Mn at the Σ11 (113)[1-10] symmetric tilt grain boundary of fcc Ir, solute at the Ir site with the most free volume, 1 atom per 0.86 nm² / r2SCAN (remark: this method missed its lab check) / segregation energy from a substitutional site in bulk Ir (negative if bound) -0.06 eV